Simulation summary

formula	space group	theory	mean interband ε″ (800–2500 nm)
Ho₂OsB₆	Pbam	r²SCAN	11
Mg₂TiIr₂	Cmmm	r²SCAN	21
TbRhGe	Pnma	r²SCAN	29
YHf₂Ir₂	I4/mmm	r²SCAN	28
Sc₂RhAl₈	P4/mmm	r²SCAN	27
CuAu3	I4/mmm	r²SCAN	22
ScTa₄Mn₅	P4/mmm	r²SCAN	31
VWB₃	Cmcm	r²SCAN	56
LaY₂Pt₂	P4/mbm	r²SCAN	42
LaGaSi	P3m1	r²SCAN	34
Ca₂Ru₂Ga₂C	C2/m	r²SCAN	26
LaYNi₂Si₄	Amm2	r²SCAN	21
ordered Ti₂In₀.₅Ga₀.₅N	P6̄m2	r²SCAN	29
Ta₂NiAs	Amm2	r²SCAN	30
HfZn2Al	P4/mmm	r²SCAN	19
ScZr3C2S2	P3m1	r²SCAN	20